DFT results

Sn2VHfS8 [P3m1], -0.5% biaxial strain in the (0001) plane
functional: MVS
density of states within about 0.4 eV of the Fermi level: 0.232 states/eV per atom
spin polarisation near the Fermi level: 84.15 %
largest spin moment on one atom: 1.250 μB

MoTaSi2C4 [P3m1], P3m1 order with 20% unlike pairs
functional: optB88-vdW
density of states within about 0.4 eV of the Fermi level: 0.397 states/eV per atom

W2IrRh3Al2 [Cmcm]
functional: PET-OMAD-S (machine-learned potential)
bulk modulus: 247 GPa

Si2CO6 [C222]
functional: MACE-MPA-0 (machine-learned potential)
remark: without LO-TO splitting
highest zone-center phonon: 1206 cm⁻¹

AgAl2S3I [Cm]
functional: vdW-DF-C09
remark: doubtful
hole mass (harmonic mean over directions): 0.872 m_e

BaSrZn4O6 [C2/m]
functional: PBEsol
density: 5.756 g/cm³
mean distance to the nearest neighbour: 2.131 Å
lattice constant a: 16.13 Å
lattice constant b: 3.090 Å
lattice constant c: 6.915 Å
β of the conventional cell: 102.8 °

AlGa2YN4 [I-4]
functional: r²SCAN-L
volume: 12.7 Å³ per atom

NbCuS3 [C2/m]
functional: MACE-MPA-0 (machine-learned potential)
formation energy: -0.51 eV per atom